With r2SCAN meta-GGA, we obtain for a Zn atom (bonded to 4 O; 3.49 Å from the defect) at an O vacancy holding one H (charge +1; as H on metal; the missing O was bonded to 1 In, 1 Ga and 1 Zn; nearest metals In at 2.1 Å, Zn at 2.4 Å, Ga at 3.3 Å, In at 3.5 Å and Zn at 3.7 Å) in amorphous InGaZnO4 of low density (5.24 g/cm³) (remark: such values missed their lab check; a learned potential made the glass; includes a lasting rearrangement of the glass) a quadrupole coupling C_Q of ⁶⁷Zn of 23.8 MHz and a field-gradient asymmetry η of 0.87. With r2SCAN meta-GGA, we obtain for a Zn atom (bonded to 4 O; 3.94 Å from the defect) at an O vacancy holding two H (charge +2; as one H on metal and a hydroxyl; the missing O was bonded to 3 In and 1 Zn; nearest metals Zn at 2.1 Å, In at 2.1 Å, In at 2.2 Å, In at 2.7 Å and Zn at 2.8 Å) in amorphous In-Zn oxide (In:Zn = 1:3) (remark: such values missed their lab check; a learned potential made the glass) a quadrupole coupling C_Q of ⁶⁷Zn of -24.1 MHz and a field-gradient asymmetry η of 0.57. Calculations on a Zn atom (bonded to 4 O at 1.96 to 2.12 Å) in amorphous InGaZnO_x (In/Ga/Zn molar ratio 2/1/1) (pristine structure from quench run 6) with LAK on r2SCAN geometries (remark: such values missed their lab check; a learned potential made the glass) yield a quadrupole coupling C_Q of ⁶⁷Zn of -24.5 MHz. Calculations on a Zn atom (bonded to 4 O; 3.51 Å from the defect) at interstitial H (charge -1; as H on metal; nearest metals Zn at 1.7 Å, Zn at 1.7 Å, In at 2.8 Å, Ga at 3.0 Å and Zn at 3.4 Å) in amorphous InGaZnO_x (In/Ga/Zn molar ratio 1/1/4) with HSE06 on r2SCAN geometries (remark: such values missed their lab check; a learned potential made the glass; usually not the lowest form at this charge) yield a quadrupole coupling C_Q of ⁶⁷Zn of 20.7 MHz. Calculations on a Zn atom (bonded to 4 O; 3.69 Å from the defect) at an O vacancy (charge +2; the missing O was bonded to 1 In, 2 Ga and 1 Zn; nearest metals Zn at 2.3 Å, In at 2.6 Å, Ga at 2.8 Å, Ga at 2.9 Å and Ga at 3.1 Å) in amorphous InGaZnO_x (In/Ga/Zn molar ratio 1/3/6) with HSE06 on r2SCAN geometries (remark: such values missed their lab check; a learned potential made the glass) yield a quadrupole coupling C_Q of ⁶⁷Zn of 12.3 MHz.